BaZnSiO4 (space group Cm) | r2SCAN shifted to the HSE06 gap | index of refraction at 589 nm for light polarized 12° from the c-axis 1.69 | refractive index at 589 nm for light polarized along b 1.70 | refractive index at 589 nm in a direction 46° from the a axis 1.71
NaTlCaCl₆ (space group P-31c) | r2SCAN+rVV10 | E_above_hull 8 meV atom⁻¹ | E_coh per atom 3.33 eV per atom | theoretical density 3.32 g/cm3 | formation energy E_f calculated with spin–orbit coupling (SOC) -1.813 eV per atom
Cs2SrU2S7 (space group I4/mmm) | r2SCAN+rVV10 | ΔEf -1.74 eV per atom
Nd₂ThS₅ (space group Pnma) | HSE06 (remark: 4f levels left out) | theoretical Eg 2.24 eV